According to harmonic transition-state theory on RPBE//rev-vdW-DF2, the reaction Ni(iPr-dad)* → Ni* + iPr-dad* on Al-terminated Ni2Al3(10-11) (iPr-dad: 1,4-diisopropyl-1,4-diazabutadiene) (remark: the surface itself rearranges; the barrier may be far too high, as the top wasn't joined to the reactant; no saddle, as the path falls straight to the products) has a log10 of the backward rate constant in s⁻¹ (300 °C, per site at unit coverages) of 7.6.